Simulation summary

reaction in which Cl2 oxidises the Ge–Ge bond of the germanium model fragment GeH2(GeH3)-GeH3 in an aqueous medium, etchant conc. 1 M, single-step oxidation, 3 added explicit H₂O
functional: ωB97M-V/C-PCM//B3LYP-D4
remark: this method missed its lab check; ωB97M-V's barriers for Ge and SiGe are far above those from measured etch rates
ΔG‡(25 °C, largest rise from reactants or any earlier minimum): 131.9 kJ/mol
common logarithm of the transition-state theory (TST) rate per bond per second in 1 molar etchant at 25 °C: -10.3

interstitial oxygen near the interface between amorphous SiO2 and the underlying amorphous InGaZnO4, site in a-SiO2 at 1.6 Å from interface no. 2, bound to 2 O in the +2 state and to 2 Si in the -2 state
functional: HISS
remark: one site in one model; the defect moves or rebonds away from this site; not converged with the cell's size; its depth differs with its charge; the same calculation in HSE06 missed its lab check
effective correlation energy U_eff at charge state 0: 3.13 eV

MoO2Br2 adsorbed on Si-terminated tetragonal MoSi2(112) precovered with 12.1 O per nm², 1.24 nm² cell
functional: r2SCAN+rVV10//rev-vdW-DF2
remark: the same calculation in rev-vdW-DF2 missed its lab check on clean surfaces; the surface itself rearranges; the layer rearranges into a higher form than its reference, and a lower one may exist; it may split as it lands; the layer has a lower arrangement that the search missed; may include a further rebuilding of the surface
adsorption energy (negative values indicate binding): -2.23 eV

Ru(0001) surface with a monolayer of hydrogen adsorbed at fcc hollow sites, C atom (in C6H12; bonded to 3 H and C; one of 2 alike) of reacted 3-hexyne (turned into C6H11 (with H from the slab, on H and Ru)), adsorbed at a surface density of 0.99 × 10¹⁴ per cm²
functional: r2SCAN on r2SCAN+rVV10 geometries
remark: other products may be lower
Q_Bader of C (ground state): -0.01 e
net Bader charge of the core-ionized carbon atom, core-hole charge included: -1.10 e
change in adsorbate Bader electron population from the ground state to the core-hole state (overestimates electron transfer): 0.46

Mo(CO)2 adsorbed on Mo(110) precovered with 10.7 N per nm², 1.12 nm² cell
functional: r2SCAN+rVV10//rev-vdW-DF2
remark: the same calculation in rev-vdW-DF2 missed its lab check on clean surfaces; the surface itself rearranges; the layer has a lower arrangement that the search missed
formation energy relative to Mo(s), CH4(g), H2O(g) and H2(g): 3.76 eV
change in E_ads with respect to the pristine surface (positive = less strongly bound): 1.49 eV

hydroxylated α-cristobalite SiO2(101) (single silanols, 4.9 OH/nm²), Hf atom (in Br2HHfO; bonded to O and 2 Br, and to 2 O of the surface) of the adsorbed product of the step O-HfBr3* + H2O → O-HfBr2(OH)* + HBr (earlier: HfBr4 binds at O-H and loses Br as HBr), adsorbed at a surface density of 0.61 × 10¹⁴ per cm²
functional: PBEsol ΔSCF on r2SCAN+rVV10 geometries
remark: not checked against measurements; the product may have lower forms; less sure for a transition metal in a compound
Hf 4f7/2 binding energy shift relative to Hf bonded to 4 Br in gas-phase HfBr4: -1.34 eV

ZnInGaO4 (space group R3m), As on Zn's site, ordered model, charge +1, no free-carrier scattering, averaged over directions
functional: HSE06 (partly with r2SCAN force constants) + T-matrix and Boltzmann transport
remark: the same calculation in r2SCAN missed its lab check on dopants that give free carriers; the defect's scattering is probably a little low; the real, disordered material conducts heat much less well
lattice thermal conductivity at 300 K for a defect concentration of 1 × 10¹⁷ cm⁻³: 25.4 W/mK
lattice thermal conductivity κL (300 K, 1e18 defects/cm³): 25.1 W/mK
kL (300 K, defect conc. 1e19 cm⁻³): 23.2 W/mK
lattice thermal conductivity at 300 K for a defect concentration of 1 × 10²⁰ cm⁻³: 16.6 W/mK
phonon heat conductivity for 1 × 10²¹ defects per cubic centimeter at 300 K: 8.31 W/mK

amorphous In-Ga-Zn oxide (In:Ga:Zn = 5:1:6), In atom (neighbours O at 2.14, 2.18, 2.20, 2.22 and 2.47 Å; H at 1.86 Å; nearest metal Zn at 2.96 Å; 1.86 Å from the defect) at interstitial H (charge -1; as H on metal; nearest metals In at 1.9 Å, Zn at 1.9 Å, Zn at 2.4 Å, In at 2.5 Å and Ga at 3.2 Å)
functional: r²SCAN
remark: not checked against measurements; a learned potential made the glass; usually not the lowest form at this charge; without the cell's charged background, about 0.2 eV higher per unit of positive charge; with the core hole its sign may differ
initial-state In 1s binding energy relative to the average for indium in the defect-free film: 0.11 eV
defect-induced initial-state shift in the In 1s binding energy of the same atom: -0.11 eV

thermal ALD of Rh on Rh(211) from Rh(acac)(CO)2, then HCOOH, doses: 10 Pa for 2 s then 100 Pa for 10 s, with 5 s purges, acac: acetylacetonate
functional: a mean-field microkinetic model on optB88-vdW//rev-vdW-DF2 (worse than guessing on published processes)
remark: this model missed its lab check; every site acts as a step edge in the model; the precursor already loosens a ligand as it lands; the model has no sink for the precursor's carbon, so any that stays limits growth; no growth of Rh, with solid C favoured; that may be false, as this functional puts deposition too far uphill
net Rh loading per cycle at T = 100 °C: 0.00 atoms/nm²

HfO2 (space group P42/nmc), Y on Hf's site
functional: HSE06
remark: this charge state isn't settled
d_min(Y–O), q = +1: 2.17 Å
magnitude of the Y displacement from its lattice site for defect charge +1: 0.08 Å
d_min(Y–O), q = -1: 2.22 Å
magnitude of the Y displacement from its lattice site for defect charge -1: 0.01 Å

reactant adduct in the vapor-phase ligand-exchange step NbF5 + SiH(CH3)3 → NbHF4 + SiF(CH3)3, singlet spin state
functional: PBE0-D3(BJ)//ωB97X-D3(BJ)
remark: not checked against measurements
enthalpy relative to the separated reactants at 298 K: -35.7 kJ/mol

a-Al2O3 with an OH site density of 7.2 sites/nm², reaction Mo(CO)6 → Mo(CO)5* + CO at a full inhibitor layer of 1,2,4-triazole (bound by triazole + OH* → C2H2N3* + H2O; 2.7 per nm²), A = 1.11 nm² per cell
functional: ωB97M-V//r2SCAN+rVV10
remark: not checked against measurements; one patch of a glass that a learned potential made; the slab has a lower form
energy of the transition state with respect to the separated reactants: 0.73 eV
reaction barrier from the adsorbed state: 1.60 eV
reaction energy from the separated reactants to the adsorbed products: 0.11 eV
overall reaction energy, separated reactants to separated products: 0.42 eV

gaseous WHF2⁻, triplet, anion of: difluorohydridotungsten
functional: r2SCAN-D4//ωB97X-D3(BJ)
remark: a ground state's spin is unsure
electronic energy of the quintet relative to the triplet: 0.05 eV

interstitial Al in amorphous W2C, seeded in the largest open-volume sites and relaxed, site-averaged
functional: r²SCAN
remark: a learned potential made the glass
q_Bader(Al) at the lowest-barrier saddle point: 2.07 e
VB(Al) at the TS of the lowest-Ea hop: 5.2 Å3
local magnetic moment of Al at the transition state of the lowest-barrier jump: 0.0 μB
dNN(Al) at the saddle point of the lowest-barrier hop: 1.98 Å

Si(100) 2×1 with both atoms of every dimer bearing one H, etch step H2O2(g) → H2O (near the surface, with no covalent bond to it) + O (on its neighbour Si), with the surface's Si-Si parted (the first reaction of H2O2 near the C-Si dimer bond of (*Si)2(*SiH)CH; C in place of the reacting Si atom), surface area of 1.18 nm² per cell
functional: RPBE//r2SCAN+rVV10
remark: r2SCAN+rVV10 missed its lab check on barriers; another bond may react more easily
energy barrier from the adsorbed state: 0.60 eV
ETS − E_separated reactants: 0.68 eV
reverse barrier: 2.09 eV
overall barrier height, max(Ej − Ei) for state j after state i: 0.68 eV

indium zinc oxide (amorphous, 2 In per 1 Zn), O atom (bonded to 1 In and 3 Zn; to 2 In and 3 Zn without the defect; 3.25 Å from the defect) at an O vacancy (charge +2; the missing O was bonded to 1 In and 3 Zn; nearest metals Zn at 2.0 Å, Zn at 2.0 Å, Zn at 2.3 Å, In at 2.7 Å and In at 3.3 Å)
functional: LAK on r2SCAN geometries
remark: such values missed their lab check; a learned potential made the glass
¹⁷O quadrupolar coupling constant C_Q: -0.88 MHz

hydrolysis of the Si–O bond of SiF3-OH in aqueous solution, pure water, 3 explicit water molecules added, via the associative pathway
functional: DLPNO-CCSD(T)/CBS//B3LYP-D4 plus ωB97M-V/SMD solvation
remark: this method missed its lab check; in ωB97M-V/SMD it lies below a neighboring minimum, so is no barrier from that side
Gibbs free energy of the second transition state (H transfer) relative to the separated reactants at 25 °C: 14.6 kJ/mol

hexagonal GaN (space group P63mc), substitutional As solute on the Ga site at the (0001) deformation fault (I2), defect charge of 0
functional: HSE06 on r2SCAN geometries
remark: not checked against measurements
ΔE_seg (site adjacent to the fault plane, nearest position, negative = segregation favored): -0.112 eV

adsorbed cyclo[CH2CH2CH2CH2CH2CH2CHCH] on the Si-terminated PtSi(011) surface (axes b < a < c)
functional: optB88-vdW//rev-vdW-DF2
remark: the same calculation in rev-vdW-DF2 missed its lab check
adsorption energy (negative values indicate binding): -1.91 eV
E_form using CH4 gas and H2 gas as references: 4.92 eV

gaseous Mg(NH2)2, name: diamidomagnesium
functional: ωB97M-V without VV10//ωB97X-D3(BJ)
dipole moment: 0.01 D

hydrogenated amorphous SiCN with 21 atomic percent hydrogen (simulated as Si46N32C26H28), one Xe atom, energetically preferred site in one glass model, centered 1.7 Å from the nearest atom of the unperturbed network, closest approach Xe–H at 2.56 Å
functional: r2SCAN+rVV10
remark: not checked against measurements; the glass is a bond-switching model; bonds of the glass change; counted from a lower form of the glass
gas insertion energy E_ins (w.r.t. the free gas, negative for binding): -0.20 eV
E_sol(with ZPE) − E_sol(without ZPE): 0.01 eV

SiF3-H + HO2⁻ reaction (Si–H oxidation in water), extra explicit H2O: 3, etchant: 1 mol/L, reaction type: multistep oxidation
functional: LC-ωPBE-D3(BJ)/SMD//B3LYP-D4
remark: this method missed its lab check; no saddle was found, so a constrained structure stands in for it; in ωB97M-V/SMD it lies below a neighboring minimum, so is no barrier from that side
ΔG of TS1 for Si-O bond formation at 25 °C with respect to the separate reactants: 15.7 kJ/mol

D022 Al3Nb(112) / 4 atomic planes of hcp Ru(0001) / D022 Al3Nb(112) junction, stack listed bottom to top, 3:13:3 surface unit cells, maximum strain 2.7%, twist between close-packed rows of successive crystals 19° then 19°, leads aligned
functional: r²SCAN
remark: an idealized interface
areal net Bader charge density of the lower Al3Nb slab: 8.3 e/nm²
Q_Bader/A of the Ru: -16.6 e/nm²
net charge per unit area of the upper Al3Nb from Bader analysis: 8.3 e/nm²

amorphous Si3N4 substrate covered with NH2 at 4.3 per nm² and NH at 4.3 per nm², etch step (*N)2SiF2 + HF(g) → (*N)SiF3 + *NH (HF breaking the Si-N back bond; once the site has reacted with 1 HF), cleavage of the 1.73 Å bond of the Si initially coordinated by F at 1.59 and 1.61 Å and N at 1.73 and 1.75 Å, cell area 1.16 nm²
functional: RPBE//r2SCAN+rVV10
remark: not checked against measurements; one patch of a glass that a learned potential made; one site of one small amorphous model; other bonds change too; the surface is metastable, as it has a lower form
reaction energy E_rxn of product formation at the best site located, referenced to infinitely separated reactants: -1.12 eV